Task: estimate the DD-PBE0 on HSE06 geometries result for the oxygen–vacancy complex (O_{N}–V_{N}) in wurtzite gallium mononitride (charge +1, spin 1/2, about Cs symmetry, nucleus: Ga with 3 N at 1.94 to 1.97 Å, 3.12 Å from the atom with the most spin, mean of 2 alike) (remark: the isotropic part lacks core polarization).
Answer: A_iso(⁶⁹Ga) 626 MHz and axial hyperfine coupling constant b of ⁶⁹Ga (with A∥ = a + 2b) 31.2 MHz